Calculated properties

Sc2TiB6 (P6/mmm)
functional: r2SCAN
interband ε2 (0.5 eV): 34
interband ε2 (0.75 eV): 11
interband ε2 (1 eV): 4.7
interband ε2 (1.25 eV): 2.2
interband ε2 (1.5 eV): 2.6
interband ε2 (2 eV): 13

Y3PdZn3Si2 (P-62m)
functional: r2SCAN
interband ε2 (3 eV): 15
interband ε2 (5 eV): 8.7

CaIr2GaAs (P4/nmm)
functional: r2SCAN
interband ε2 (3 eV): 11
interband ε2 (5 eV): 6.2

GdFe4B (P6/mmm)
functional: r2SCAN
interband ε2 (0.5 eV): 68
interband ε2 (0.75 eV): 41
interband ε2 (1 eV): 29
interband ε2 (1.25 eV): 26
interband ε2 (1.5 eV): 30
interband ε2 (2 eV): 24

HfTiZn2 (P4/mmm)
functional: r2SCAN
interband ε2 (3 eV): 14
interband ε2 (5 eV): 6.9

ScMg3 (P4/mmm)
functional: r2SCAN
interband ε2 (0.5 eV): 78
interband ε2 (0.75 eV): 41
interband ε2 (1 eV): 22
interband ε2 (1.25 eV): 19
interband ε2 (1.5 eV): 21
interband ε2 (2 eV): 15

Au3GeBi2 (Imm2)
functional: r2SCAN
interband ε2 (3 eV): 12
interband ε2 (5 eV): 5.4

TaPd8Zn2 (C2/m)
functional: r2SCAN
interband ε2 (0.5 eV): 82
interband ε2 (0.75 eV): 48
interband ε2 (1 eV): 43
interband ε2 (1.25 eV): 37
interband ε2 (1.5 eV): 31
interband ε2 (2 eV): 29

Pd8GaAl2 (C2/m)
functional: r2SCAN
interband ε2 (0.5 eV): 81
interband ε2 (0.75 eV): 40
interband ε2 (1 eV): 26
interband ε2 (1.25 eV): 23
interband ε2 (1.5 eV): 20
interband ε2 (2 eV): 16

Ba2Pd5Au5 (Pmmm)
functional: r2SCAN
interband ε2 (0.5 eV): 12
interband ε2 (0.75 eV): 17
interband ε2 (1 eV): 19
interband ε2 (1.25 eV): 19
interband ε2 (1.5 eV): 21
interband ε2 (2 eV): 20

Ba2Sc2Sb2As (I4/mmm)
functional: r2SCAN+rVV10
interband ε2 (3 eV): 11
interband ε2 (5 eV): 6.7

BaGaGe (P63/mmc)
functional: r2SCAN
interband ε2 (3 eV): 13
interband ε2 (5 eV): 7.0